First-principles data

| compound | system | functional | remark | quadrupole coupling eQVzz/h of ⁶⁷Zn [MHz] | field-gradient asymmetry η |
|---|---|---|---|---|---|
| B4 ZnO | complex formed by an In-on-Zn substitution and a Cu-on-Zn substitution, charge +1, spin 1/2, about C1 symmetry, nucleus: Zn with 4 O at 1.94 to 2.00 Å, 3.34 Å from the atom with the most spin | HSE06 | the sign means little, as η is near 1 | 7.82 | 0.96 |